AlNi5(10-10) surface [P-62m, hexagonal], 11.2 Å thick; HSE06; magnetic moment: 0.56 μB/atom